Calculated properties

| crystal | symmetry | theory | result |
|---|---|---|---|
| HfWN2 | P-6m2 | PW91 | calculated VBM–CBM gap 0.0 eV |
| layered LiTiO2 | R-3m | PBEsol | N(E) within ~0.2 eV of E_F 0.395 states/eV per atom; mean Fermi speed 3.872 10⁵ m/s |